Computed values

| crystal | space group | case | measured | theory | remark | result |
|---|---|---|---|---|---|---|
| Al7BN8 | Cm, monoclinic | Ta interstitial defect (Ta_i), an ordered alloy | - | r²SCAN with HSE06 band edges | a lower state may be missing; spin-orbit coupling matters here, and is left out; less sure for a partly filled d or f shell; a charge may not be stable; the carriers may be the host's own; the host's gap may be too narrow | charge-state transition level (2-/1-) referenced to the VBM 5.07 eV; charge-state transition level (2-/1-) under the CBM 0.01 eV |
| monoclinic ZrO2 | P21/c | F on O's site next to Y on Zr's site, in its lowest form at each charge | - | HSEsol | one charge would lose its carrier to a band; not checked against measurements | charge-state transition level (1-/0) referenced to the VBM 5.23 eV; pressure coefficient of the (0/-1) transition level relative to the valence band maximum 25 meV/GPa; rate of change with pressure of EC − ET for the (0/-1) level -18 meV/GPa |
| galena (lead sulfide) | - | substitutional Ag impurity at the Pb site (Ag_Pb) | - | r²SCAN+rVV10 with HSE06 band edges + a hydrogenic model with r²SCAN's band mass | spin-orbit coupling matters here, and is left out; less sure for a partly filled d or f shell; this method missed its lab check | charge-state transition level (1-/0) referenced to the VBM 0.00 eV; charge-state transition level (1-/0) under the CBM 0.80 eV |
| an extra Ga atom in amorphous SiO2 of low density | - | mean over cells' lowest sites | - | r²SCAN+rVV10 on r²SCAN geometries | not checked against measurements; the glass is a bond-switching model | charge-state transition level (0/1+) referenced to the VBM 4.61 eV |
| α-tellurium dioxide | P4_12_12, tetragonal | substitutional Ir impurity at the Te site (Ir_Te) | - | r²SCAN with HSE06 band edges | spin-orbit coupling matters here, and is left out; less sure for a partly filled d or f shell; the host's gap may be too narrow | charge-state transition level (3-/1-) referenced to the VBM 2.75 eV; charge-state transition level (3-/1-) under the CBM 1.42 eV |
| sphalerite-type cadmium telluride | - | substitutional Ni impurity at the Cd site (Ni_Cd), net spin 2 μB at charge 0 and 1 μB at charge -1 | CdTe (F-43m): defect level below the conduction band 0.92 eV (for Ni, deep acceptor, Cd site) | DD-r²SCAN | - | charge-state transition level (1-/0) referenced to the VBM 1.40 eV; charge-state transition level (1-/0) under the CBM 0.40 eV |
| monoclinic hafnium oxide | P2_1/c, monoclinic | defect pair of a substitutional S impurity at the O site and a substitutional Ca impurity at the Hf site (S_O–Ca_Hf), in its lowest form at each charge | - | DD-r²SCAN | its two charges lie on unlike sites or axes; not checked against measurements | charge-state transition level (0/2+) referenced to the VBM 2.31 eV; pressure coefficient of the (+2/0) transition level relative to the valence band maximum 9 meV/GPa; rate of change with pressure of EC − ET for the (+2/0) level -1 meV/GPa |
| β-gallium oxide | C2/m, monoclinic | defect pair of a vacant Ga site and a substitutional S impurity at the O site (Va_Ga–S_O), on the Ga site with 4 O neighbours at a mean 1.84 Å and the O site with 3 Ga neighbours at a mean 1.87 Å, net spin 0 μB at charge +1 and 1 μB at charge 0 | - | HISS | one charge is never the lowest (negative U); the same atoms are lower as another defect; it has rearranged away from the named sites; this method missed its lab check | charge-state transition level (0/1+) referenced to the VBM 4.46 eV; charge-state transition level (0/1+) under the CBM 0.93 eV |
| BN | F-43m | Sr on B's site | - | r²SCAN with HSE06 band edges + a polaron self-interaction correction | not converged with the cell's size; the host's gap may be too narrow; this method missed its lab check | charge-state transition level (1-/0) referenced to the VBM 2.30 eV; charge-state transition level (1-/0) under the CBM 3.49 eV |
| alpha-quartz germanium dioxide | P3_121, trigonal | substitutional Mn impurity at the Ge site (Mn_Ge) | - | DD-RSH-CAM | less sure for a partly filled d or f shell; the carriers may be the host's own; a charge may not be stable; the host's gap may be too wide; this method missed its lab check | charge-state transition level (1+/3+) referenced to the VBM 1.35 eV; charge-state transition level (1+/3+) under the CBM 7.03 eV |
| wurtzite aluminum nitride | P6_3mc, hexagonal | defect pair of a substitutional Zr impurity at the Al site and a substitutional Sc impurity at the Al site (Zr_Al–Sc_Al), in its lowest form at each charge | - | DD-r²SCAN | its two charges lie on unlike sites or axes; not checked against measurements | charge-state transition level (0/1+) referenced to the VBM 4.85 eV; pressure coefficient of the (+1/0) transition level relative to the valence band maximum 12 meV/GPa; rate of change with pressure of EC − ET for the (+1/0) level 31 meV/GPa |
| Sb adatom on free-standing phosphorene | - | - | - | HSE06 | a charge is only barely stable; such values missed their lab check | charge-state transition level (1-/0) referenced to the VBM 1.48 eV; charge-state transition level (1-/0) under the CBM 0.11 eV; CTL (0/-1) w.r.t. vacuum -3.97 eV |
| ZB gallium arsenide | - | defect pair of a vacant As site and a substitutional Si impurity at the As site (Va_As–Si_As), net spin 0 μB at charge +2 and 1 μB at charge +1 | - | HISS | one charge is never the lowest (negative U); this method missed its lab check | charge-state transition level (1+/2+) referenced to the VBM 0.65 eV; charge-state transition level (1+/2+) under the CBM 1.07 eV |
| ordered Mg0.125Zn0.875Se | F-43m, cubic | substitutional Pb impurity at the Mg site (Pb_Mg), an ordered alloy | - | r²SCAN with HSE06 band edges | spin-orbit coupling matters here, and is left out; the host's gap may be too narrow | charge-state transition level (1+/2+) referenced to the VBM 0.52 eV; charge-state transition level (1+/2+) under the CBM 1.97 eV; charge-state transition level (0/1+) referenced to the VBM 1.17 eV; charge-state transition level (0/1+) under the CBM 1.33 eV |
| IGZO | P2/m, monoclinic | defect pair of Zn on the Ga site and Ga on the Zn site (Zn_Ga–Ga_Zn), with its cations ordered, net spin 1 μB at charge +1 and 0 μB at charge 0, in a metastable form at charge 0 | - | DD-r²SCAN | - | charge-state transition level (0/1+) referenced to the VBM 0.91 eV; charge-state transition level (0/1+) under the CBM 3.18 eV |
| hafnium silicate | I4_1/amd, tetragonal | Ag interstitial defect (Ag_i) | - | r²SCAN with HSE06 band edges | a lower state may be missing; less sure for a partly filled d or f shell; the carriers may be the host's own; the host's gap may be too narrow | charge-state transition level (1+/2+) referenced to the VBM 1.44 eV; charge-state transition level (1+/2+) under the CBM 5.80 eV; charge-state transition level (1-/1+) referenced to the VBM 5.32 eV; charge-state transition level (1-/1+) under the CBM 1.93 eV |
| α-alumina | R-3c, rhombohedral | defect pair of a H interstitial defect and a substitutional C impurity at the O site (H_i–C_O), net spin 1 μB at charge 0 and 0 μB at charge -1 | - | HSE06 | - | charge-state transition level (1-/0) referenced to the VBM 3.61 eV; charge-state transition level (1-/0) under the CBM 4.50 eV |
| ordered Hf0.5Zr0.5O2 | Cmmm, orthorhombic | substitutional Ag impurity at the Hf site (Ag_Hf) | - | HSE06 | less sure for a partly filled d or f shell; the host's gap may be too narrow | charge-state transition level (2-/1-) referenced to the VBM 1.65 eV; charge-state transition level (2-/1-) under the CBM 3.70 eV; charge-state transition level (3-/2-) referenced to the VBM 2.55 eV; charge-state transition level (3-/2-) under the CBM 2.80 eV |
| zeta-niobium pentoxide | - | substitutional Zn impurity at the Nb site (Zn_Nb) | - | HSE06 | the host's gap is unsure | charge-state transition level (2+/3+) referenced to the VBM 0.36 eV; charge-state transition level (2+/3+) under the CBM 3.72 eV; charge-state transition level (1+/2+) referenced to the VBM 1.04 eV; charge-state transition level (1+/2+) under the CBM 3.04 eV; charge-state transition level (0/1+) referenced to the VBM 1.43 eV; charge-state transition level (0/1+) under the CBM 2.65 eV |
| wurtzite GaN | P63mc | P on N's site next to a vacancy of Ga, net spin 0 μB at charge -1 and 1 μB at charge -2 | - | HISS | the same atoms are lower as another defect; this method missed its lab check | charge-state transition level (2-/1-) referenced to the VBM 2.58 eV; charge-state transition level (2-/1-) under the CBM 1.48 eV |
| amorphous Si2N2O with one added Au atom | - | mean over cells' lowest sites | - | HSE06 on r²SCAN geometries | not checked against measurements; a learned potential made the glass | charge-state transition level (1-/1+) referenced to the VBM 2.10 eV |
| zinc-blende gallium phosphide | - | substitutional Mo impurity at the Ga site (Mo_Ga), net spin 1 μB at charge 0 and 0 μB at charge -1 | - | r2SCAN | this method missed its lab check | charge-state transition level (1-/0) referenced to the VBM 1.14 eV; charge-state transition level (1-/0) under the CBM 0.70 eV |
| two N atoms substituting for neighbouring Te atoms in the same atomic plane of free-standing monolayer 2H-MoTe2 | - | - | - | HSE06 | such values missed their lab check | charge-state transition level (0/1+) referenced to the VBM -0.02 eV; charge-state transition level (0/1+) under the CBM 1.59 eV; CTL (+1/0) w.r.t. vacuum -5.24 eV; charge-state transition level (1-/0) referenced to the VBM 0.92 eV; charge-state transition level (1-/0) under the CBM 0.65 eV; CTL (0/-1) w.r.t. vacuum -4.30 eV |
| ordered Mg0.75Cd0.25Te | P-43m, cubic | substitutional Si impurity at the Cd site (Si_Cd), an ordered alloy | - | DD-RSH-CAM | spin-orbit coupling matters here, and is left out | charge-state transition level (1+/2+) referenced to the VBM 1.52 eV; charge-state transition level (1+/2+) under the CBM 1.83 eV; charge-state transition level (0/1+) referenced to the VBM 1.77 eV; charge-state transition level (0/1+) under the CBM 1.59 eV; charge-state transition level (1-/0) referenced to the VBM 3.07 eV; charge-state transition level (1-/0) under the CBM 0.28 eV |